formula & system & theory & remark & result \\
\hline
an isolated pair of neutral Ta and Pb atoms & lowest electronic state found, classical scattering by the repulsive part of the potential, by centre-of-mass energy & scalar-relativistic ωB97M-V & not checked against measurements & momentum-transfer cross section at 100 eV 5.97 Å²; momentum-transfer cross section at 300 eV 3.89 Å²; momentum-transfer cross section at 1000 eV 2.28 Å²; momentum-transfer cross section at 3000 eV 1.33 Å² \\
HfO$_{2}$($\bar{1}$11) (monoclinic, hydroxylated, 2.3 terminal OH + 2.3 bridging OH + 2.3 H$_{2}$O per nm²) & C atom (in C6H19HfN3; bonded to 3 H and N; C-N 1.46 Å; one of 4 alike) of reacted Hf(NMe2)4 (split into C6H19HfN3 (with H from the slab, on Hf and O) and C2H7N (with H from the slab, with no bond to the surface)), surface concentration Γ = 0.76 nm⁻² & PBEsol ΔSCF on r²SCAN+rVV10 geometries & not checked against measurements; other products may be lower & C 1s core-level shift (CLS) vs. C bonded to 3 H and N in gas-phase TDMAH, averaged over 8 such atoms -1.04 eV \\